First-principles data

Task: estimate the r²SCAN result for Sc<sub>2</sub>IrO<sub>6</sub> (P4<sub>2</sub>/mnm) (300 K).
Answer: median MFP of heat-carrying phonons 66 nm, v<sub>median</sub> of heat-carrying phonons 3.5 km s⁻¹ and median relaxation time of heat-carrying phonons 18 ps

Q: What does HSE06 + spin-orbit coupling give for electron carriers in Ga<sub>2</sub>Ge<sub>2</sub>O<sub>7</sub> (C2/m)?
A: The 900 K Seebeck coefficient when doped to 1e+18 carriers per cubic centimeter is -479 uV/K, the 900 K Seebeck coefficient when doped to 1e+19 carriers per cubic centimeter is -284 uV/K and the 900 K Seebeck coefficient when doped to 1e+20 carriers per cubic centimeter is -115 uV/K.

Q: What does HSE06 + spin-orbit coupling give for p-type conduction in ZrSnTe (P4/nmm)?
A: The 900 K Seebeck coefficient when doped to 1e+18 carriers per cubic centimeter is 23 uV/K, the 900 K Seebeck coefficient when doped to 1e+19 carriers per cubic centimeter is 23 uV/K, the 900 K Seebeck coefficient when doped to 1e+20 carriers per cubic centimeter is 29 uV/K and the 900 K Seebeck coefficient when doped to 1e+21 carriers per cubic centimeter is 50 uV/K.

Q: What does r²SCAN give for YScO2Se (P21/m)?
A: The square root of the a-axis mean-square displacement of Y at 298 K is 0.076 angstrom, the b-axis RMS displacement of Y at 298 K is 0.068 angstrom, the root mean square atomic displacement (Y, ∥ c, 298 K) is 0.069 angstrom, the square root of the a-axis mean-square displacement of Sc at 298 K is 0.086 angstrom, the b-axis RMS displacement of Sc at 298 K is 0.079 angstrom and the root mean square atomic displacement (Sc, ∥ c, 298 K) is 0.074 angstrom.

Q: What does r2SCAN + spin-orbit coupling give for p-type conduction in ordered PbZr<sub>0.75</sub>Ti<sub>0.25</sub>O<sub>3</sub> (Cm)?
A: The 900 K Seebeck coefficient when doped to 1e+18 carriers per cubic centimeter is 731 uV/K, the 900 K Seebeck coefficient when doped to 1e+19 carriers per cubic centimeter is 533 uV/K, the 900 K Seebeck coefficient when doped to 1e+20 carriers per cubic centimeter is 337 uV/K and the 900 K Seebeck coefficient when doped to 1e+21 carriers per cubic centimeter is 156 uV/K.

Task: estimate the r2SCAN+U result for BaFe<sub>2</sub>F<sub>8</sub> (C2) (remark: without LO-TO splitting).
Answer: ω<sub>max</sub>(Γ) 580 cm^-1

Task: estimate the r2SCAN + spin-orbit coupling result for ordered CuGaSe<sub>0.5</sub>S<sub>1.5</sub> (C2) (remark: The undoped crystal's own electrons and holes change the coefficient by 10 μV/K or more up to 10¹⁸ per cm³ at 900 K, and the second set's often at heavier doping and lower temperature too. Those values hang on the gap, and on giving electrons and holes the same relaxation time. r2SCAN usually makes a gap too narrow. HSE06 gives these bands a gap of 1.93 eV).
Answer: Seebeck coefficient at zero doping and 600 K with 1/τ(E) ∝ DOS(E) -895 uV/K and Seebeck coefficient at zero doping and 900 K with 1/τ(E) ∝ DOS(E) -588 uV/K

Q: What does r2SCAN+rVV10 and r2SCAN give for ordered BaSe<sub>1.5</sub>S<sub>0.5</sub> (P1)?
A: The frequency of the strongest Raman-active phonon is 234 cm^-1, the percentage of the total Raman spectral area in the strongest line is 87, the scattering efficiency of the strongest Raman line is 110000 ×10⁻⁹ per cm per sr, the Raman scattering efficiency integrated over the whole spectrum is 130000 ×10⁻⁹ per cm per sr and the average high-frequency dielectric constant ε<sub>∞</sub> is 6.08.